formula  space group  case  method  remark  unpaired electron number in the q = +1 state  unpaired electron number in the q = 0 state  μ_Pd in the PAW sphere at defect charge state q = +1 [μ_B]
ordered AlSb0.125As0.875  F-43m, cubic  interstitial Pd atom, an ordered alloy  DFT (r2SCAN)  the spin is unsure; a lower state may be missing  1  0.0  0.14